Compound & Space group & System & Method & Remark & Work function Φ [eV] & lab value \\
\hline
Sr$_3$Al$_2$SnGe(100) surface & Imm2 & film thickness 6.5 Å & v2-sregTM & - & 3.16 & - \\
RhPdBi$_4$(101) surface & P4/mmm & film thickness 15.4 Å & LDA & - & 4.24 & - \\
La$_3$Ni$_2$Ge$_2$(010) surface & Immm & film thickness 8.6 Å & N12 & - & 2.28 & - \\
In$_3$Te(110) surface & Pnma & film thickness 8.8 Å & WC & - & 3.90 & - \\
Rh2Ge & - & (100) film, about 11 Å thick & GGA-PBEsol & - & 4.62 & - \\
TiTaB$_3$(001) surface & Cmcm & film thickness 7.7 Å & HSE03 & - & 4.30 & - \\
VMn$_2$Al$_5$(100) surface & I4/mmm & film thickness 7.6 Å & r²SCAN & doubtful & 4.49 & - \\
La5Ir2 & C2/c & (001) surface, 3.6 Å film & r²SCAN & - & 2.53 & - \\
HfV$_2$WN$_2$(110) surface & P4mm & film thickness 6.5 Å & GGA-PBEsol & - & 3.85 & - \\
Ir$_2$Zn$_2$B(100) surface & P4/mbm & film thickness 11.3 Å & HSE06 & - & 4.22 & - \\
In$_4$PAs$_2$Sb(100) surface & I$\bar{4}$2m & film thickness 15.4 Å & HSE06 & doubtful & 4.51 & - \\
V$_3$C$_2$(010) surface & Cmcm & film thickness 13.9 Å & r2SCAN+rVV10 & - & 4.75 & - \\
Sc$_3$Pt$_2$ & - & thin (10$\bar{1}$0)-oriented layer, ~12 Å thick, outermost Pt replaced by Pd & vdW-DF3-opt2 & - & 3.92 & - \\
CuZnBi & - & Se-on-Bi substitution in a sheet, 1 of 8 replaced & r²SCAN & doubtful & 4.02 & - \\
SrAg$_2$Zn$_2$(100) surface & P4/nmm & film thickness 8.9 Å & optB88-vdW & - & 3.65 & - \\
D023 MgAg3 & I4/mmm & (100) surface, 8.1 Å film & HSE06 & - & 3.88 & - \\
Pt8Ge & I4/mmm & (001) surface, 5.9 Å film & SCAN+rVV10 & - & 5.83 & - \\
ZrSn$_2$S$_2$Se$_4$ & - & As-on-Se substitution (site 4 of 4) in a sheet, 1 of 12 replaced & r²SCAN & doubtful & 6.30 & - \\
Si2Te & - & sheet & GGA-PBEsol & - & 4.03 & - \\
HfPd4Zn5 & P4/mmm & (101) surface, 6.0 Å film & WC & - & 4.01 & - \\
Zr$_4$NS & - & thin (110)-oriented layer, approximately 8 Å in thickness, {100}-oriented with respect to the parent tetragonal axes & HSE06 & - & 3.03 & - \\
CaC2-type CeC$_2$(110) surface & - & film thickness 7.9 Å & r2SCAN+D4 & - & 2.63 & CeC2 (I4/mmm): work function 2.49 eV \\
Co$_2$Ni$_7$ & - & thin (11$\bar{2}$0)-oriented layer, t$_{film}$ ≈ 8 Å, surface ∥ parent {211}_cubic, outermost Ni → Fe & GGA-PBEsol & - & 4.43 & - \\
V$_3$AsN(110) surface & Cmcm & film thickness 5.9 Å & HSEsol & - & 3.89 & - \\
Sb$_5$Se$_8$(001) surface & F$\bar{4}$3m & film thickness 5.8 Å & GGA-PBEsol & - & 4.69 & - \\
Ba$_4$SiGe(11$\bar{2}$0) surface & R$\bar{3}$m & film thickness 13.9 Å & vdW-DF3-opt1 & - & 2.66 & - \\
Ag$_8$Al(100) surface & I4/mmm & film thickness 4.3 Å & HISS & doubtful & 4.06 & - \\
Ti$_2$Ta$_4$Nb(010) surface & P$\bar{1}$ & film thickness 6.1 Å & HSE12s & - & 3.93 & - \\
Sr$_2$CuO$_2$ClBr(100) surface & I4mm & film thickness 3.9 Å & r²SCAN & doubtful & 5.06 & - \\
YPtP(11$\bar{2}$0) surface & P$\bar{6}$m2 & film thickness 12.2 Å & WC & - & 4.08 & - \\
InGa$_4$Bi & - & thin (11$\bar{2}$0)-oriented layer, ~7 Å thick, outermost Ga replaced by Ge & HSE06 & doubtful & 4.09 & - \\
Sc2ZrN2 & R-3m & (11-20) surface, 8.0 Å film & HSE06 & - & 3.08 & - \\